| crystal | symmetry | theory | ΔHf [eV per atom] |
|---|---|---|---|
| orthorhombic AlSe4W | Cmmm | PBEsol | -0.3 |
| rhombohedral O2RbTl | R3m | r2SCAN | -1.1 |